DFT results

| Crystal | Theory | d_min(I–Ti), adsorbate I to surface Ti [Å] | d_C–H of the adsorbed species [Å] | d_C–I of the adsorbed species [Å] |
|---|---|---|---|---|
| CH3I adsorbed on Si-terminated TiSi(210) (axes b < c < a) | rev-vdW-DF2 | 2.82 | 1.09 | 2.19 |